Simulation summary

| Crystal | Space group | Case | Functional | Remark | Result |
|---|---|---|---|---|---|
| Ni5PtO8 | P4332, no. 212 | - | r2SCAN meta-GGA | - | maximum on-site magnetic moment 1.69 Bohr magnetons; saturation magnetization 0.00 T; magnetic energy difference ΔE = E_other − E_FM (lowest-energy other order) -205.7 meV per magnetic atom |
| Na5TlC12(BH4)2 | P-3m1, no. 164 | - | r2SCAN+rVV10 | - | compression modulus 69 GPa |
| Co3V2O8 | R-3m, no. 166 | - | r2SCAN+U | - | maximum on-site magnetic moment 2.60 Bohr magnetons; saturation magnetization 0.73 T; magnetic energy difference ΔE = E_other − E_FM (lowest-energy other order) 1 meV per magnetic atom |
| (10-14) BaHfP2 surface | R-3m, no. 166 | - | r2SCAN meta-GGA | - | work function φ 3.40 eV |
| CsRbC2O4 | P21/c | - | r2SCAN+rVV10 | - | atomic volume 17.4 Å³/atom |
| Lu2Ni2O7 | Imma | - | r2SCAN+U | - | compression modulus 216 GPa |
| Si2TeO7 | P-31c, no. 163 | - | r2SCAN+U | - | calculated bandgap energy 4.14 eV |
| ordered Zn2In1.5Ga1.5As3Te2 | P1, no. 1 | - | r2SCAN+rVV10 | - | E_form -0.42 eV/atom |
| MgPt4P | P4/mmm, no. 123 | - | r2SCAN meta-GGA | - | net magnetic moment μ 0.00 μB per atom |
| ordered CdSe0.2S0.8 | R3m, no. 160 | bromine-for-sulfur substitution | a hydrogen-like model (on r2SCAN's band mass) | a hydrogen-like estimate | deepest defect energy level above the VBM or below the CBM, whichever is closer (DFT-HSE06) 0.02 eV; Br donor level below the conduction band minimum (HSE06) 0.02 eV |
| CuIn4SbF20 | P-1 | - | HSE06+D3 | - | calculated direct gap E_g^dir 2.75 eV; calculated fundamental gap including spin–orbit effects 2.75 eV; crystallographic density D_x 4.46 g/cc; energy above the convex hull of competing phases 20 meV/atom |
| NaBaSr2GaSbAsTe2 | P21/c, no. 14 | - | r2SCAN+rVV10 | - | calculated bandgap energy 1.33 eV |
| Sc4NbGe3 | I4/mcm, no. 140 | - | DFT-LDA | - | compression modulus 113 GPa |
| PtSn4 | Ccce, no. 68 | - | r2SCAN meta-GGA | - | compression modulus 70 GPa |
| La2AlGeO6 | C2/m, no. 12 | - | r2SCAN meta-GGA | - | compression modulus 169 GPa |
| LaIrSi | P213, no. 198 | - | r2SCAN meta-GGA | - | E_form -1.10 eV/atom |